DFT results

compound	method	new Ti–C bond length in the first product [angstrom]	first-product Mayer bond order for the newly created Ti–C bond	Hirshfeld stockholder charge on the first product's titanium atom [e]	r_Al–F (new bond in product 2) [angstrom]	MBO(Al–F) for the new bond in the second product	Hirshfeld (stockholder) charge on the second product's Al atom [e]
ligand redistribution Ti(CH₃)₃F(g) + Al(CH₃)₃(g) → Ti(CH₃)₄(g) + Al(CH₃)₂F(g)	ωB97X-D3(BJ)	2.06	1.09	0.56	1.67	1.06	0.65